r2SCAN meta-GGA run on tetragonal Ca1 Ga1 Pt2 Zn1 (I4̄m2) finished: mean Bader charge (Ca) = 1.47 e, mean Bader charge (Pt) = -1.26 e, mean Bader charge (Zn) = 0.46 e, mean Bader charge (Ga) = 0.59 e
r2SCAN meta-GGA run on rhombohedral In2 Sr2 Zn15 (R3̄m) finished: mean Bader charge (Sr) = 1.30 e, mean Bader charge (Zn) = -0.16 e, mean Bader charge (In) = -0.10 e
r2SCAN meta-GGA run on rhombohedral Hf1 Mn9 W2 (R3̄m) finished: field gradient Vzz (Hf) = -9.36 ×10²¹ V/m², field gradient's asymmetry (Hf) = 0.81, quadrupole coupling size (Hf) = 763 MHz, highest NQR line (Hf) = 152 MHz, field gradient Vzz (W) = 2.14 ×10²¹ V/m², field gradient's asymmetry (W) = 0.43
r2SCAN meta-GGA run on monoclinic Nb3 S1 Te1 (P2₁/m) finished: mean interband ε2 from 800 to 2500 nm = 26